Simulation summary

Tetrakis(dimethylamido)hafnium adsorbed on a full inhibitor layer of butanal (bound by butanal → C4H7O* + ½ H2; 4.0 per nm²), less one molecule per cell, on bare tungsten(110) (1.48 nm² supercell) was studied in r2SCAN+rVV10, where its shortest distance from the molecule's H to the surface's W equals 2.32 Å, its elevation of the precursor's Hf above the highest non-hydrogen atom of the undisturbed layer equals 1.0 Å and its net charge of the adsorbed molecule by Bader charge analysis equals 0.08 e.